Calculated properties

BaSr3Mn4O12 [No. 187] by derived from displacements and Berry phases for the dielectric response (r²SCAN+U) → average polar-mode frequency ⟨ω⟩ 77 cm^-1
Be2SiON2 [No. 119] by HSE06 hybrid DFT → mean atomic volume 7.8 Å3/atom
Gd2MnIrB4 [P21/m], (10-1) surface by r²SCAN+rVV10 → work function φ 2.84 eV
Cd2TiNbO6 [R-3] by r2SCAN meta-GGA → magnetic moment 0.00 μ_B/atom
Al4GeO8 [No. 4] by r2SCAN meta-GGA → mean atomic volume 11.2 Å3/atom
GeNbSbO6 [P3] by HSE06 hybrid DFT → calculated band gap 3.03 eV
tetragonal zircon bismuth vanadate, gap: HSE06, wavelength: 193, period: 100, width: 30, height: 150 by Meep, on r²SCAN with the gap of HSE06 → 193 nm extinction ratio as a wire-grid polarizer 40.4 dB, wire-grid polarizer transmittance at 193 nm 19 %
zinc-blende magnesium selenide [No. 216] by HSE06 hybrid DFT → calculated direct gap Eg^dir 3.62 eV, calculated band gap including spin-orbit coupling 3.49 eV [observed: band gap = 4.05 eV (zinc blende, 300 K)]